crystal & space group & theory & result \\
\hline
TiZrSr2O6 & C2/m, #12 & r²SCAN+D3(BJ)-ATM & energy of formation -3.6 eV per atom \\
WLaO4 & Cmmm, #65 & PBEsol & bulk modulus 173 GPa \\